Computed values

Calculations on Sb(SO4)F (P21/m, No. 11) with r2SCAN+rVV10 yield a ¹²¹Sb quadrupole coupling constant of 17.29 mm/s.